{"compound": "cubic Y2O3", "space_group": "Ia-3, No. 206", "system": "Si incorporated on the Y sublattice, 6-fold O-coordinated Y site, mean distance 2.28 Å, total magnetic moment 1 μB for q = 0 and 0 μB for q = -1, metastable configuration for q = 0", "method": "r2SCAN meta-GGA", "remark": "it has rearranged away from the named sites; one charge is never the lowest (negative U); this method missed its lab check", "transition level above valence band (0/-1) [eV]": 3.06, "transition level below conduction band (0/-1) [eV]": 1.61}
{"compound": "HfZrO4", "space_group": "Pc", "system": "F on O's site next to Sc on Hf's site, polar orthorhombic phase, Hf and Zr in alternate (001) planes, charge -2, on the O site with 2 Zr at 2.04 to 2.16 Å and 1 Hf at 2.13 Å, atom: Zr with 6 O at 2.10 to 2.24 Å and 1 F at 2.20 Å, 2.2 Å from the defect", "method": "PBEsol ΔSCF on r2SCAN geometries", "remark": "such values missed their lab check, which had only other elements; less sure, as charge may have moved towards the hole", "core-level Zr 3d binding-energy shift (relative to the perfect crystal) [eV]": -1.67}
{"compound": "bilayer of GaSe-type GaInS2 (S-In-Ga-S from the bottom) on PtSe2 in AbC AccA stacking", "system": "sites labeled bottom to top, uppercase for anions and lowercase for cations, strained to the same lattice parameter", "method": "rev-vdW-DF2", "remark": "not checked against measurements; sensitive to the choice of valence shells", "interlayer spacing between the facing atomic planes [Å]": 2.937}
{"compound": "Zn diffusion along the Σ17 (410)[001] symmetric tilt grain boundary in fcc Cu", "method": "RPBE", "remark": "the same calculation in r2SCAN missed its lab check", "activation energy including any defect formation (along [001]) [eV]": 0.60, "activation energy including any defect formation (along [1-40]) [eV]": 1.13}
{"compound": "gas-phase reaction RuCp2 + SiCl(OSiH3)3 → RuCpCl + Si(OSiH3)3(cyclo[CHCHCHCHCH])", "system": "second reactant: a molecular model of a chloride; surface modeled: silica", "method": "transition-state theory with Eckart tunneling on PW6B95-D3(BJ)//ωB97X-D3(BJ)", "remark": "not checked against measurements", "log10 of the rate constant in cm³ molecule⁻¹ s⁻¹ (100 °C, high-pressure limit)": -46.4, "log10 of the rate constant in cm³ molecule⁻¹ s⁻¹ (200 °C, high-pressure limit)": -40.0, "log10 of the rate constant in cm³ molecule⁻¹ s⁻¹ (300 °C, high-pressure limit)": -35.8, "log10 of the rate constant in cm³ molecule⁻¹ s⁻¹ (400 °C, high-pressure limit)": -32.8}
{"compound": "Nb(110) surface carrying 1.1 adsorbed fluorine atoms per nm², with no termination before adsorption", "system": "removal of one surface atom as Nb(g), 0.92 nm² slab cell", "method": "r2SCAN+rVV10", "remark": "not checked against measurements; an upper bound", "removal energy (at the easiest site found, with any ligands taken from the surface) [eV]": 7.83}
{"compound": "InGaZnO4 (amorphous, low density, 5.24 g/cm³)", "system": "O atom (neighbours Zn at 1.91 Å (which has 3 O), Ga at 1.91 Å (3 O), Zn at 1.92 Å (4 O), Zn at 2.11 Å (4 O); 2.74 Å from the defect) at an O vacancy (charge 0; the missing O was bonded to 1 In, 1 Ga and 1 Zn; nearest metals In at 1.4 Å, Ga at 1.4 Å, Zn at 2.6 Å, Zn at 3.4 Å and Zn at 3.5 Å), spectrum broadened by 1 eV, photon energies calibrated using the experimental ZnO peak", "method": "LAK with a full core hole on r2SCAN geometries", "remark": "such values missed their lab check; a learned potential made the glass", "onset of the O K-edge absorption (where the cross-section reaches 0.25 Mb) [eV]": 532.18, "centroid of the O K-edge absorption (over 528 to 548 eV) [eV]": 538.72, "peak energy of the O K-edge absorption (1st of 4 peaks) [eV]": 535.1, "peak energy of the O K-edge absorption (2nd of 4 peaks) [eV]": 537.1, "peak energy of the O K-edge absorption (3rd of 4 peaks) [eV]": 541.6, "peak energy of the O K-edge absorption (4th of 4 peaks) [eV]": 545.0}
{"compound": "hydrogen incorporated substitutionally at one site in the highest atomic plane of the stepped ruthenium (10-15) surface", "system": "H at the side of the vacancy, vacancy formation included", "method": "r2SCAN+rVV10 on rescaled rev-vdW-DF2 geometries", "remark": "the same calculation in rev-vdW-DF2 missed its lab check on pure metals", "substitution energy (H taken from gaseous ½ H2, Ru returned to solid Ru) [eV]": -0.01, "segregation energy (from the like site 3.9 Å deep, negative if this site is favored) [eV]": -2.55}
{"compound": "first intermediate along the pathway for F⁻-induced breaking of the Si-N bond of SiF3-N(CH3)2 in water, with SiF3-N(CH3)2 as a SiCN cluster model", "system": "3 further explicit waters, etchant at 1 mol/L, associative path; at this point: adduct", "method": "ωB97M-V/SMD//B3LYP-D4", "Si-N Wiberg bond order (bond to the leaving group)": 0.72, "intrinsic atomic orbital charge on the central Si [e]": 1.98, "intrinsic atomic orbital charge on the leaving N [e]": -0.70}
{"compound": "O vacancy near the interface of SiO2 on Si3N4 (model 2)", "system": "0.6 Å from interface 1 in a-SiO2, coordinated by 2 Si", "method": "HSE06 hybrid DFT", "remark": "one site in one model; a metastable level; this method missed its lab check", "vertical level above valence band of amorphous Si3N4 (charge +2 to +1) [eV]": 3.72, "relaxation energy after the vertical transition (charge +2 to +1) [eV]": 2.89, "mass-weighted displacement ΔQ between the charge states (+2/+1) [amu^½ Å]": 3.8}
{"compound": "amorphous InGaO_x (In/Ga = 1/2)", "system": "O atom (bonded to 2 In and 1 Ga; 3.46 Å from the defect) at an O vacancy holding one H (charge -1; as H on metal; the missing O was bonded to 1 In and 2 Ga; nearest metals Ga at 1.7 Å, Ga at 1.9 Å, In at 2.2 Å, In at 3.2 Å and Ga at 3.5 Å)", "method": "r2SCAN meta-GGA", "remark": "not checked against measurements; a learned potential made the glass; the structure isn't a minimum in HSE06; metals trap two of the electrons, and in HSE06 such forms are almost never as stable as charge +1; without the cell's charged background, about 0.2 eV higher per unit of positive charge; with the core hole its sign may differ", "initial-state O 1s binding-energy shift (relative to its element's mean in the defect-free film) [eV]": -0.79, "initial-state O 1s binding-energy shift (relative to the same atom without the defect) [eV]": 0.03}
{"compound": "dimerized silicon (100)-(2×1) with one Si–H bond per dimer atom", "system": "reaction Si-H* + InCp → Si-In* + CpH (ligand exchange on a hydrogen-ended surface), A_cell = 1.18 nm²", "method": "HSE06-D3(BJ)//r2SCAN+rVV10 with a ωB97M-V cluster correction", "remark": "not checked against measurements", "adsorption energy before reaction (negative if bound) [eV]": -0.39, "reaction energy (from the separated reactants to the separated products) [eV]": 0.71, "reaction energy (from the separated reactants to the adsorbed products, before desorption) [eV]": 0.19, "desorption energy of the gaseous product [eV]": 0.52}
{"compound": "amorphous In-Ga-Zn oxide (In:Ga:Zn = 1:2:1)", "system": "Zn atom (bonded to 4 O; 3.72 Å from the defect) at interstitial H (charge -1; as a hydroxyl; nearest metals Zn at 2.3 Å, Ga at 2.6 Å, In at 2.7 Å, In at 2.7 Å and In at 2.8 Å)", "method": "r2SCAN meta-GGA", "remark": "such values missed their lab check; a learned potential made the glass; metals trap two of the electrons, and in HSE06 such forms are almost never as stable as charge +1; includes a lasting rearrangement of the glass", "quadrupole coupling C_Q of ⁶⁷Zn [MHz]": 17.1, "field-gradient asymmetry η": 0.65}
{"compound": "cubic Ni3 Si1", "space_group": "Pm-3m, No. 221", "system": "Ca incorporated on the Ni sublattice", "method": "optB86b-vdW on r2SCAN geometries", "remark": "not checked against measurements", "solution energy (against bulk Ca and bulk Ni) [eV]": 2.66}
{"compound": "SiI3OCH3 adsorbed on Si-terminated NbSi2(10-12) precovered with 11.7 O per nm²", "system": "1.53 nm² cell", "method": "rev-vdW-DF2", "remark": "the surface itself rearranges; the layer has a lower arrangement that the search missed; may include a further rebuilding of the surface", "net Bader charge on the adsorbate [e]": 0.14, "work function change on adsorption [eV]": -0.38, "highest harmonic wavenumber of the adsorbate [cm-1]": 3040}
{"compound": "amorphous Al2O3 layer on beta-Ga2O3(-201)", "system": "O atom (bonded to 3 Al at 1.73 to 1.87 Å; 2.4 Å from the defect's centre; 2.0 Å into the amorphous Al2O3 from the interface) at an O vacancy (charge +2; 1.0 Å into the amorphous Al2O3 from the interface) in a stack", "method": "HSE06 ΔSCF", "remark": "atoms' shifts narrowly missed their lab check; one small model of the interface; the glass has partly ordered", "core-level O 1s binding-energy shift (relative to the same atom without the defect) [eV]": 1.43}
{"compound": "Aurivillius-phase SrBi2Ta2O9", "space_group": "Cmc2_1, No. 36", "system": "Er incorporated on the Bi sublattice", "method": "r2SCAN with HSE06 band edges", "remark": "the carriers may be the host's own; a charge may not be stable; the host's gap is unsure; the carriers probably lie mostly on the host's atoms; 4f levels left out", "transition level above valence band (+4/0) [eV]": 0.83, "transition level below conduction band (+4/0) [eV]": 2.94}
{"compound": "bcc Mo(110) / Mo-terminated A15 Mo3Si(001) junction", "system": "layers listed bottom to top, 20:6 commensurate supercell, up to 2% strain, close-packed directions misaligned by 10° between successive crystals", "method": "r2SCAN meta-GGA", "remark": "an idealized interface; a layer is distorted or partly rebuilt", "shortest Mo-Si distance (between the lower Mo and the upper Mo3Si) [Å]": 2.52, "shortest Mo-Mo distance (between the lower Mo and the upper Mo3Si) [Å]": 2.55}
{"compound": "amorphous In-Ga-Zn oxide (In:Ga:Zn = 1:1:2)", "system": "Ga atom (bonded to 4 O; 3.59 Å from the defect) (the lower in coupling of 2 such) at an O vacancy holding two H (charge 0; as two H on metals; the missing O was bonded to 1 In, 1 Ga and 2 Zn; nearest metals In at 2.1 Å, Zn at 2.1 Å, Zn at 2.1 Å, Ga at 2.5 Å and Zn at 3.4 Å)", "method": "HSE06 on r2SCAN geometries", "remark": "such values missed their lab check; a learned potential made the glass", "quadrupole coupling C_Q of ⁷¹Ga [MHz]": -11.6}
{"compound": "amorphous GaZnO_x (Ga/Zn = 5/1)", "system": "Ga atom (bonded to 4 O at 1.82 to 1.88 Å) (the higher in coupling of 2 such), quenched structure 5, no defects", "method": "HSE06 on r2SCAN geometries", "remark": "such values missed their lab check; a learned potential made the glass", "quadrupole coupling C_Q of ⁷¹Ga [MHz]": 10.2}
{"compound": "reaction Al(CH3CH(CH2)CH3)2* → Al(CH3CH(CH2)CH3)* + CH3CH(CH2)CH3* on Al-terminated D023-ZrAl3(110)", "method": "r2SCAN+rVV10//rev-vdW-DF2", "remark": "this method puts whole depositions too far uphill", "reaction energy (each species adsorbed separately) [eV]": -0.03}
{"compound": "bare WC(0001), ending in W", "system": "ordered monolayer of the thiol C12H26S (R-SH → RS* + ½ H2, R = dodecyl), 5.47 molecules per nm², 2 per cell", "method": "rev-vdW-DF2", "remark": "this kind of calculation missed its lab check; such changes were mostly too negative", "change in work function on coating [eV]": -2.47}
{"compound": "reaction SiH2Cl2* → SiH2Cl* + Cl* on Si-terminated MnP-type RhSi(011) (axes b < a < c) precovered with 8.8 Cl per nm²", "system": "slab cell with a surface area of 1.58 nm²", "method": "RPBE//rev-vdW-DF2", "remark": "not checked against measurements; the layer rearranges into a higher form than its reference, and a lower one may exist; an adsorbed state may be short-lived", "reaction energy (each species adsorbed separately) [eV]": 1.66}
{"compound": "tetragonal ordered AlSb0.5As0.5", "space_group": "P-4m2, No. 115", "system": "Mg incorporated on the Al sublattice, chemically ordered alloy", "method": "r2SCAN+rVV10", "Bader charge of the Mg atom (defect charge -1) [e]": 1.57}
{"compound": "amorphous InGaO_x (In/Ga = 1/1)", "system": "In atom (bonded to 5 O; 3.53 Å from the defect) at an O vacancy holding two H (charge +2; as one H on metal and a hydroxyl; the missing O was bonded to 3 Ga; nearest metals Ga at 1.9 Å, Ga at 2.0 Å, Ga at 2.4 Å, In at 3.3 Å and Ga at 3.3 Å)", "method": "r2SCAN meta-GGA", "remark": "such values missed their lab check, which had only other elements; a learned potential made the glass; the sign means little, as η is near 1", "quadrupole coupling C_Q of ¹¹⁵In [MHz]": -235, "field-gradient asymmetry η": 0.99}
{"compound": "GeSe2 glass", "system": "reaction Ge-Se + HBr → Ge-Br + H-Se of one molecule with one Ge-Se bond, one bond chosen as representative, 2.36 Å long, coordination 4 Se at the attacked Ge and 2 Ge at the leaving Se, angle at that Se 102°", "method": "r2SCAN on r2SCAN+rVV10 geometries", "remark": "the same calculation in r2SCAN+rVV10 missed its lab check on reaction energies; a learned potential made the glass", "reaction energy (from the free gas and the empty glass, negative if favourable) [eV]": 0.66}
{"compound": "alpha-Al2O3", "system": "Y incorporated on the Al sublattice neighboring Zn incorporated on the Al sublattice, charge +2, spin 3/2, about C1 symmetry, nucleus: O with 3 Al at 1.90 to 1.96 Å, 2.81 Å from the atom with the most spin", "method": "HSE06 hybrid DFT", "remark": "the ground state is unsure", "net p spin on the atom (in its PAW sphere) [electrons]": 0.580}
{"compound": "reaction TiI4* + SiCl3* → TiI3* + SiCl3I* on C49-TiSi2(021) with Si termination (axis convention a < c < b)", "method": "harmonic transition-state theory on rev-vdW-DF2", "remark": "this method missed its lab check on barriers; the surface itself rearranges; the barrier may be too low, as DFT didn't follow the whole path", "log10 of the forward rate constant in s⁻¹ (200 °C, per site at unit coverages)": -2.9, "log10 of the forward rate constant in s⁻¹ (300 °C, per site at unit coverages)": -0.1, "log10 of the forward rate constant in s⁻¹ (400 °C, per site at unit coverages)": 1.8, "log10 of the backward rate constant in s⁻¹ (300 °C, per site at unit coverages)": 6.6}
{"compound": "amorphous InGaO_x (In/Ga = 3/1)", "system": "In atom (bonded to 6 O and 1 H; to 6 O without the defect; 2.07 Å from the defect) at an O vacancy holding two H (charge +2; as one H on metal and a hydroxyl; the missing O was bonded to 3 In and 1 Ga; nearest metals In at 2.1 Å, Ga at 2.2 Å, In at 2.2 Å, In at 2.5 Å and In at 3.4 Å)", "method": "r2SCAN meta-GGA", "remark": "not checked against measurements; a learned potential made the glass; without the cell's charged background, about 0.2 eV higher per unit of positive charge; with the core hole its sign may differ", "initial-state In 1s binding-energy shift (relative to its element's mean in the defect-free film) [eV]": 0.66, "initial-state In 1s binding-energy shift (relative to the same atom without the defect) [eV]": 0.70}
{"compound": "AlCl on Al/Co-terminated CoAl(110) in the presence of preadsorbed phosphorus (5.5 × 10¹⁴ atoms/cm²)", "system": "slab cell with a surface area of 0.91 nm²", "method": "optB88-vdW//rev-vdW-DF2", "remark": "the same calculation in rev-vdW-DF2 missed its lab check on clean surfaces", "adsorption energy (negative if bound) [eV]": -2.75, "change in adsorption energy from the clean surface (positive if weaker) [eV]": 0.17}
{"compound": "tetragonal Pt2 Si1", "space_group": "I4/mmm, No. 139", "system": "free-standing (112) slab, 0.61 nm thick,, number of atomic layers N = 3", "method": "r2SCAN meta-GGA", "relaxed interlayer spacing (layers 1 and 2 from the top) [Å]": 1.959, "relaxed interlayer spacing (layers 2 and 3 from the top) [Å]": 1.959}
{"compound": "Cl-doped Σ5 (001) twist grain boundary of fcc Ir", "system": "substitutional (Ir replaced), solute loading 1.35 atoms per nm²", "method": "r2SCAN + Landauer transport", "remark": "this method missed its lab check on pure metals' clean boundaries; may not be converged", "specific resistance added to the clean boundary's [fΩ m²]": 0.063, "specific resistance [fΩ m²]": 0.667, "mean electron reflection probability [%]": 57.5, "Landauer conductance per area [×10¹⁵ S/m²]": 0.8620}